Simulation summary

- Na2CaI4 in Cmmm, (201) surface: r2SCAN+rVV10 IP 6.45 eV
- PrCrO4 in I41/amd: r2SCAN+U (remark: 4f moments left out) total magnetic moment per atom 0.17 μB/atom
- MnCoB₃ in Cmcm, (151) face: DFT-r2SCAN surface energy 2.10 J m-2
- Cu₃TaTe₂Se₂ in Cmm2: DFT-HSE06 calculated min. direct gap 2.38 eV
- ordered Ta₀.₅Nb₀.₅O₂ in C2/m, (001) face: DFT-r2SCAN surface energy 0.94 J m-2
- P₄O₃S₆ in P2₁/m: G0W0@r2SCAN calculated direct QP gap (G₀W₀+SOC) 5.25 eV, calculated direct QP gap minus fundamental QP gap (G_0W_0, SOC included) 0.00 eV
- Co₄Al in I4/m: DFT-r2SCAN total magnetic moment per atom 1.30 μB/atom
- Ac₂MnO₅ in Pnma: DFT-HSE06 calculated VBM–CBM gap 3.93 eV
- CaPo in Fm-3m: DFT-r2SCAN density ρ 5.92 g/cm^3, energy relative to competing phases -428 meV per atom, energy of cohesion 3.77 eV per atom; vs experimental value: density 6.04 g/cm³ (halite type)
- Hg₃Ga₂Se₆ in R3: r2SCAN+rVV10 G-modulus 14 GPa, Young's modulus (Y) 38 GPa
- Cs2ZrSe3 in Cmcm: r2SCAN+rVV10 total magnetic moment per atom 0.00 μB/atom
- Sc₄C₃ in I4̄3d: DFT-HSE06 calculated VBM–CBM gap 1.01 eV
- orthorhombic inverse perovskite Sr₃SiO: r2SCAN+rVV10 formation enthalpy -1.53 eV per atom
- Ba8As5H in C2: DFT-r2SCAN total magnetic moment per atom 0.00 μB/atom
- LaAlSi₂ in P3̄m1: derived from the RPA on the volume (on r2SCAN's orbitals) ρ_RPA 4.276 g/cm^3
- Rb2Ba2O3 in C2/m: diffusion Monte Carlo on cohesion (with LDA's fixed nodes) cohesive energy E_coh from diffusion quantum Monte Carlo 3.89 eV per atom
- Sc₂GeO₂ in I4/mmm: DFT-r2SCAN density ρ 4.08 g/cm^3, energy relative to competing phases 249 meV per atom, energy of cohesion 6.08 eV per atom, density of states at the Fermi level 0.24 per eV per atom
- sudburyite (PdSb) in P63/mmc: the RPA on formation and cohesion (on r2SCAN's orbitals) E_coh (RPA) 3.61 eV per atom, RPA formation energy -0.458 eV per atom
- Zn₃Te₂S in Cc: r2SCAN+rVV10 total magnetic moment per atom 0.00 μB/atom
- SrMn₂F₆ in P3̄1m: r2SCAN+U (remark: the magnetic order is undecided) total magnetic moment per atom 1.11 μB/atom
- TaCo₂B in Pnma: DFT-r2SCAN bulk elastic modulus 279 GPa
- ordered InSb₀.₅P₀.₅ in I4̄2d: r2SCAN+rVV10 bulk elastic modulus 57 GPa
- NaCr3O8 in C2/m: r2SCAN+U atomic volume 13.1 Å3/atom
- MnPt4 in Cmmm, (151) surface: DFT-r2SCAN surface energy 1.75 J m-2